Calculated properties

Formula; Space group; Method; Remark; net spin moment [Bohr magnetons per atom]
BaPb(BO₃)₂; R-3; DFT (r2SCAN); -; 0.00
LuAuO₂; R-3m; hybrid DFT (HSE06); -; 0.00
Li₇TaO₆; P1; DFT (r2SCAN); -; 0.00
SrSn3Te4; Pm-3m; r²SCAN+rVV10; -; 0.00
RbVO3; Pbcm; hybrid DFT (HSE06); -; 0.00
Sr2PBr; R-3m; r²SCAN+rVV10; -; 0.00
layered perovskite Sr₂TiO₄; -; DFT (r2SCAN); -; 0.00
Pb₄Os₆O₁₉; I23; DFT (r2SCAN); -; 0.00
Pd5Al2; Ibam; DFT (r2SCAN); -; 0.00
Sc₂Zr₃N₄; P-3m1; DFT (r2SCAN); the magnetic order is undecided; 0.05
Al4B6O15; R3; hybrid DFT (HSE06); -; 0.00
ErZnIn; P6₃/mmc; DFT (r2SCAN); 4f moments left out; 0.00
ThAsTe; P4/nmm; r²SCAN+rVV10; -; 0.00
chalcopyrite CuBS₂; -; DFT (r2SCAN); -; 0.00
Cu2O3; R-3c; r²SCAN+U; -; 0.00
SrSbBr; P2₁/m; r²SCAN+rVV10; -; 0.00
In₄Te₃Se; P2/c; r²SCAN+rVV10; -; 0.00
BaCd₂P₂; P-3m1; hybrid DFT (HSE06); -; 0.00
HfCoBe; Pnma; DFT (r2SCAN); -; 0.00
zinc-blende ZnTe; -; PBE0; -; 0.00
Sc₄GeTe₃; Pm-3m; DFT (r2SCAN); -; 0.00
CaFeF₅; P2₁/c; r²SCAN+U; -; 0.00
Th₃Mn; Cmcm; DFT (r2SCAN); -; 0.00
Ti₂IrGa₃; P6₃/mmc; DFT (r2SCAN); -; 0.00
Ga₂S₃; R-3c; DFT (r2SCAN); -; 0.00
CaMg₃(CO₃)₄; R-3; DFT (r2SCAN); -; 0.00
Ca₂NiAlO₅; Ima2; DFT (r2SCAN); -; 0.11
YMg₁₂; I4/mmm; DFT (r2SCAN); -; 0.00
Cs₂Th₂S₅; Cmce; r²SCAN+rVV10; -; 0.00
VRh2; Cmcm; DFT (r2SCAN); -; 0.17
LuTiSbO₆; P312; hybrid DFT (HSE06); -; 0.00
CaBeGe₂As₄; I-4; B3LYP; -; 0.00